With PBEsol, we obtain for Mo<sub>4</sub>Ag in I4/m, no. 87 a product of resistivity and electron mean free path along the c direction of 8.053 10⁻¹⁶ Ω m², a VRH Poisson's ratio of 0.365, a longitudinal wave velocity of the polycrystalline aggregate of 5.602 km/s, a S-wave velocity of the polycrystalline material of 2.582 km/s and a Debye temperature from elastic wave velocities of 346.3 K.
Calculations on Ca<sub>2</sub>CuIn in P4/mmm, no. 123 (cell parameters taken from Ca<sub>2</sub>AgIn) with PBEsol yield a product of resistivity and electron mean free path along the c direction of 12.60 10⁻¹⁶ Ω m².